bare MgO(100), ligand transfer O* + PCl3 → O-PCl2* + Cl*, which hands Cl to a top Mg atom (originally bonded to 5 O), 1.41 nm² cell by r²SCAN+rVV10 (remark: the saddle covers only a later part of the step; the saddle may be that of another motion) -> Bader atomic charge of the reacting magnesium atom in the transition-state structure 1.75 e, Bader atomic charge of the reacting oxygen atom in the transition-state structure -1.66 e, Bader atomic charge of the reacting phosphorus atom in the transition-state structure 1.82 e, Bader atomic charge of the reacting chlorine atom in the transition-state structure -0.89 e